Calculations on Li substituting for Be in BeI2 (C2/c) (1 in 10) with PBE+D3(BJ) yield a ΔE_sub of -0.09 eV. With GGA-PBE, we obtain for a Ge-on-Al substitution (Ge_Al) (site 2 of 5) in GaAl5N6 (Cm, monoclinic) (site fraction 1/10) a ΔE_sub of 4.64 eV. Calculations on a Pb-on-Al substitution (Pb_Al) in In2AlSb3 (I-4m2, tetragonal) (site fraction 1/5) with GGA-PBE (remark: doubtful: it includes the strain energy of another functional's geometry) yield a ΔE_sub of 0.81 eV. With GGA-PBE, we obtain for a Ga-on-Re substitution (Ga_Re) in HgReO3 (Pm-3m, cubic) (site fraction 1/8) (remark: doubtful) a ΔE_sub of -0.71 eV.